r²SCAN+D3(BJ) gives a two-dimensional structure of Zn2PBr (+1.5% uniaxial strain along a shortest lattice vector, other dimensions held) an E(ε) − E(0) of 1.663 meV/atom and an in-plane uniaxial stress (+ tensile, − compressive) of 1.055 N/m.
MACE-MPA-0 (machine-learned potential) predicts that HfO2 [P42/nmc] (-1.2% biaxial strain in the (001) plane) has an E(ε) − E(0) of 6.003 meV/atom and a mean in-plane stress (negative in compression) of -7.265 GPa.
GFN1-xTB (tight binding) predicts that Bi2TeSe [P3m1, No. 156] (+1.5% biaxial strain in the (0001) plane) has an E(ε) − E(0) of 2.271 meV/atom and a mean in-plane stress (negative in compression) of 0.847 GPa.
Vashishta (force field) gives SiC [P3m1] (+2.25% shear strain between [0001] and [1-100]) an E(ε) − E(0) of 2.033 meV/atom and a shearing stress (τ) of 2.792 GPa.
PBE predicts that BaSrMo2O6 [P4/mmm, No. 123] (-3.6% biaxial strain in the (001) plane) (remark: doubtful) has an E(ε) − E(0) of 47.87 meV/atom.
LDA predicts that 1T-hafnium disulfide (-1.2% biaxial strain in the (0001) plane) has an E(ε) − E(0) of 3.644 meV/atom and a mean in-plane stress (negative in compression) of -2.239 GPa.
PET-OMat-S (machine-learned potential) gives W3Mo5N8 [Cm, No. 8] (+0.5% uniaxial strain along [001]) an E(ε) − E(0) of 0.309 meV/atom and a longitudinal stress in uniaxial tension (+) or compression (−) of 2.687 GPa.
PBE predicts that Pd6GeSi2 [P-6, No. 174] (-1.5% biaxial strain in the (0001) plane) has an E(ε) − E(0) of 2.990 meV/atom and a mean in-plane stress (negative in compression) of -2.239 GPa.
PET-OMat-S (machine-learned potential) gives InAlN2 [P3m1, No. 156] (+3% uniaxial strain along [0001], other dimensions held) an E(ε) − E(0) of 10.65 meV/atom and a longitudinal stress in uniaxial tension (+) or compression (−) of 8.502 GPa.
PET-MAD-S 1.6 (machine-learned potential) gives CuGaW2O8 [P2, No. 3] (+1.5% shear strain between [001] and [010]) an E(ε) − E(0) of 0.411 meV/atom and a shearing stress (τ) of 0.879 GPa.
EAM (force field) gives FeCoPdNi [Pmmm] (-3% uniaxial strain along [100], other dimensions held) an E(ε) − E(0) of 6.706 meV/atom and a longitudinal stress in uniaxial tension (+) or compression (−) of -5.913 GPa.
SevenNet-l3i5 (machine-learned potential) predicts that orthorhombic MgSiN2 [Pna21] (+2% uniaxial strain along [100]) has an E(ε) − E(0) of 3.231 meV/atom and a longitudinal stress in uniaxial tension (+) or compression (−) of 4.806 GPa.
PBEsol predicts that CdZn4S4Se [R3m, No. 160] (-2.4% uniaxial strain along [11-20]) has an E(ε) − E(0) of 3.202 meV/atom and a longitudinal stress in uniaxial tension (+) or compression (−) of -1.945 GPa.
r²SCAN gives In5P2As3 [Imm2, No. 44] (+1.5% biaxial strain in the (010) plane) an E(ε) − E(0) of 4.583 meV/atom and a mean in-plane stress (negative in compression) of 1.782 GPa.
PET-OMat-S (machine-learned potential) gives MnFe4Pd2Ni3 [P4mm, No. 99] (+2.25% uniaxial strain along [100], other dimensions held) an E(ε) − E(0) of 4.137 meV/atom and a longitudinal stress in uniaxial tension (+) or compression (−) of 4.114 GPa.
SevenNet-0 (machine-learned potential) gives SnC [P63mc] (+3% biaxial strain in the (0001) plane) an E(ε) − E(0) of 28.94 meV/atom and a mean in-plane stress (negative in compression) of 9.015 GPa.
PBE gives Ga2AlInSb4 [Pmm2, No. 25] (+4.5% uniaxial strain along [010]) (remark: doubtful) an E(ε) − E(0) of 11.96 meV/atom.
SevenNet-0 (machine-learned potential) predicts that HfZr2N3 [I4/mmm, No. 139] (+1.6% uniaxial strain along [001], other dimensions held) has an E(ε) − E(0) of 4.136 meV/atom and a longitudinal stress in uniaxial tension (+) or compression (−) of 6.660 GPa.
PET-OMat-S (machine-learned potential) gives carbon [Fd-3m, No. 227] (+1% biaxial strain in the (111) plane, other dimensions held) an E(ε) − E(0) of 4.173 meV/atom and a mean in-plane stress (negative in compression) of 11.50 GPa.
PBE predicts that YScTa2O8 [C2, No. 5] (+0.5% biaxial strain in the (001) plane) has an E(ε) − E(0) of 0.289 meV/atom and a mean in-plane stress (negative in compression) of 1.094 GPa.
PBE gives a two-dimensional structure of molybdenum(VI) oxide (-1.6% biaxial strain in its plane) an E(ε) − E(0) of 4.523 meV/atom and a mean in-plane 2D stress (positive = tensile) of -2.347 N/m.
PBE predicts that Ge3SSeTe [Cm, No. 8] (+2.4% uniaxial strain along [001], other dimensions held) has an E(ε) − E(0) of 1.915 meV/atom and a longitudinal stress in uniaxial tension (+) or compression (−) of 0.976 GPa.
PBE predicts that alpha-GaAsO4 [P3121] (-2% biaxial strain in the (0001) plane) has an E(ε) − E(0) of 2.683 meV/atom and a mean in-plane stress (negative in compression) of -1.242 GPa.
EAM (force field) gives Pt3Pd5 [Cmm2] (-1% biaxial strain in the (001) plane) an E(ε) − E(0) of 3.003 meV/atom and a mean in-plane stress (negative in compression) of -3.269 GPa.